Computed values

[PBEsol, with the gap widened to HSE06's] Na2CdO2 in I4/mmm, carriers: electrons: optical dielectric constant ε_∞ with the gap opened to match HSE06 = 3.4, ε_static (E_g widened to the HSE06 value) = 6.6
[PBEsol, with the gap widened to HSE06's] NaCl-type lithium hydride: optical dielectric constant ε_∞ with the gap opened to match HSE06 = 3.9, ε_static (E_g widened to the HSE06 value) = 13.2
[PBEsol, with the gap widened to HSE06's] rubidium scandium indium oxide Rb₂ScInO₄ in P3̄m1, carriers: electrons: optical dielectric constant ε_∞ with the gap opened to match HSE06 = 3.6, ε_static (E_g widened to the HSE06 value) = 16.8
[PBEsol, with the gap widened to HSE06's] YHSe in P6₃/mmc, carriers: holes: optical dielectric constant ε_∞ with the gap opened to match HSE06 = 7.6, ε_static (E_g widened to the HSE06 value) = 15.6